Calculated properties

r²SCAN run on Y₅Al₂Sb in Cmcm finished: formation energy = -0.64 eV per atom
r²SCAN run on BiPdTe in P2₁3 finished: formation energy = -0.35 eV per atom